Simulation summary

r2SCAN+rVV10 run on zinc-blende CdSe (F-43m) finished: mean linear expansion coefficient α at 1000 K = 3.3 ppm/K, mean linear expansion coefficient α at 1300 K = 3.4 ppm/K
r²SCAN run on orthorhombic La3InS6 (Cmc2_1) finished: Kurtz–Perry effective second-harmonic generation coefficient dKP = 5.64 pm/V, maximum SHG coefficient d for parallel pump and harmonic polarizations = 8.41 pm/V, Miller's delta = 0.050 pm/V
r2SCAN + SOC run on orthorhombic CuInTeS (I2_12_12_1) (remark: The undoped crystal's own electrons and holes change the coefficient by 10 μV/K or more up to 10¹⁸ per cm³ at 300 K, up to 10¹⁹ at 600 K and up to 10²⁰ at 900 K, and the second set's often at heavier doping and lower temperature too. Those values, of which some even have their sign reversed, hang on the gap, and on giving electrons and holes the same relaxation time. r2SCAN usually makes a gap too narrow. HSE06 gives these bands a gap of 0.71 eV) finished: intrinsic Saa(300 K) = -201 μV K⁻¹, intrinsic Saa(600 K) = -117 μV K⁻¹, intrinsic Saa(900 K) = -85 μV K⁻¹, Seebeck coefficient Sb of the undoped material at 300 K = -223 μV K⁻¹, Seebeck coefficient Sb of the undoped material at 600 K = -122 μV K⁻¹, Seebeck coefficient Sb of the undoped material at 900 K = -90 μV K⁻¹
r2SCAN+rVV10 run on rhombohedral CsSmS2 (R-3m) finished: average Cs vibrational frequency ωav = 64 cm⁻¹, average Sm vibrational frequency ωav = 109 cm⁻¹, average S vibrational frequency ωav = 211 cm⁻¹
r²SCAN run on monoclinic LiSrC3O3N3 (C2/c) finished: cV(298 K) = 0.681 kJ/(kg K)
r²SCAN run on monoclinic La2W3O12 (C2/c) finished: mean onsite force constant of the lanthanum atoms = 175 N/m, mean onsite force constant of the tungsten atoms = 943 N/m, mean onsite force constant of the oxygen atoms = 261 N/m
r²SCAN run on cubic PdIn6Ga2O8 (Fm-3m), at 600 K finished: lattice thermal conductivity = 5.5 W m-1 K-1, κL (isotopically pure) = 5.5 W m-1 K-1, lattice thermal conductivity including grain-boundary scattering (100 nm grains) = 3.4 W m-1 K-1, phonon thermal diffusivity Dph = 2.0 mm²/s, CV/V = 2.67 MJ/(m³ K), anharmonic phonon line width in % of frequency (heat-capacity-weighted average) = 4.7
r2SCAN+rVV10 and r2SCAN run on tetragonal ZnCl2 (P4_2/nmc) finished: Fröhlich polaron constant α of conduction electrons = 2.36, conduction-band polaron binding energy = 57 meV, electron polaron mass = 0.61 m_0, hole Fröhlich parameter αh = 5.20, polaron binding energy for holes = 133 meV, effective LO phonon energy ħω_LO = 24 meV